First-principles data

## Pt4Se5S3, sheet
rSCAN results
remark: doubtful
electron affinity (EA): 4.5 eV